{"compound": "gadolinium oxyselenide", "space_group": "P6_3/mmc", "method": "r2SCAN", "electron effective mass mn* (density of states) [m_e]": 0.87, "effective conduction band density of states (300 K) [per cm³]": 2e+19, "splitting between the lowest CB and the next like-spin CB [eV]": 0.20, "effective mass (holes) [m_e]": 1.1, "mh* (DOS) [m_e]": 2.0, "effective density of states at the valence band edge at room temperature [per cm³]": 7.3e+19}
{"compound": "MnVO3", "space_group": "Cmcm", "method": "r²SCAN+U", "magnetization [T]": 0.94}
{"compound": "CaPdUO6", "space_group": "P-31c", "method": "r2SCAN", "dNN(Pd–O) [angstrom]": 2.01, "dNN(U–O) [angstrom]": 2.08, "dNN(Ca–O) [angstrom]": 2.37}
{"compound": "C6H9N3S3", "space_group": "P6_3/m", "method": "r²SCAN+rVV10", "mean Bader atomic volume of carbon [Å^3]": 8.3, "mean Bader atomic volume of hydrogen [Å^3]": 5.8, "mean Bader atomic volume of nitrogen [Å^3]": 14.5, "mean Bader atomic volume of sulfur [Å^3]": 24.8}
{"compound": "TiFe4Si2", "space_group": "P4_2/mnm", "method": "r2SCAN", "mean atomic volume [Å³/atom]": 12.7}
{"compound": "MnNi2Pt9", "space_group": "P4/mmm", "method": "r2SCAN", "mean Bader atomic volume of manganese [Å^3]": 9.4, "mean Bader atomic volume of nickel [Å^3]": 9.9, "mean Bader atomic volume of platinum [Å^3]": 16.1}
{"compound": "C8H9NO6", "space_group": "Pc", "method": "r²SCAN+rVV10", "dNN(H–O) [angstrom]": 1.01, "dNN(H–N) [angstrom]": 1.05, "dNN(C–H) [angstrom]": 1.08, "dNN(C–O) [angstrom]": 1.21}
{"compound": "BaAgZnF6", "space_group": "C2", "method": "r²SCAN shifted to the HSE06 gap", "absorption threshold for vertical transitions at α = 1 μm⁻¹ [eV]": 2.94, "computed energy difference ΔE (absorption onset minus band gap) [eV]": 0.05, "absorption threshold for vertical transitions at α = 10 μm⁻¹ [eV]": 3.74, "direct optical absorption coefficient α at λ = 589 nm [per μm]": 0.00, "ideal solar conversion efficiency of a 0.5 micron thick PV cell without phonon-assisted absorption [%]": 2.5}
{"compound": "yttrium monosilicide", "space_group": "Cmcm", "method": "r2SCAN", "imaginary part of the dielectric constant due to interband transitions at 3 eV": 14, "imaginary part of the dielectric constant due to interband transitions at 5 eV": 9.8}
{"compound": "Np2Mo3Si4", "space_group": "P2_1/c", "system": "Mössbauer signal from 237Np nuclei", "method": "r2SCAN", "δIS (Np, rel. to NpAl2) [mm/s]": -1}
{"compound": "La4CeTh3N8", "space_group": "R-3m", "method": "r2SCAN", "D(EF) [per eV per atom]": 0.40}
{"compound": "ordered Mg0.75Zn0.25Te", "space_group": "P-43m", "method": "r²SCAN+rVV10 shifted to the HSE06 gap", "n(0)": 2.37, "high-frequency dielectric constant ε∞": 5.60, "index of refraction n for 589 nm light": 2.53, "constringence": 11, "absorption threshold for vertical transitions at α = 1 μm⁻¹ [eV]": 2.86, "computed energy difference ΔE (absorption onset minus band gap) [eV]": 0.03}
{"compound": "Cr5Mn", "space_group": "C2/m", "method": "r2SCAN", "D(EF) [per eV per atom]": 0.55}
{"compound": "DyRh2Ge2", "space_group": "I4/mmm", "method": "r2SCAN", "absorption cross section per unit volume of a small sphere in water from 400 to 700 nm [μm²/μm³]": 20, "absorption cross section per unit volume of a small sphere in water from 700 to 1350 nm [μm²/μm³]": 5.4}
{"compound": "Nb4ZnSnC2", "space_group": "P-6m2", "method": "r2SCAN", "heat of formation [eV/atom]": -0.44}
{"compound": "Cs2Rb2KCuSb2", "space_group": "R-3m", "method": "r²SCAN+rVV10 shifted to the HSE06 gap", "computed energy difference ΔE (absorption onset minus band gap) [eV]": 0.56, "absorption threshold for vertical transitions at α = 10 μm⁻¹ [eV]": 2.20, "direct optical absorption coefficient α at λ = 589 nm [per μm]": 1.2, "ideal solar conversion efficiency of a 0.5 micron thick PV cell without phonon-assisted absorption [%]": 16.3}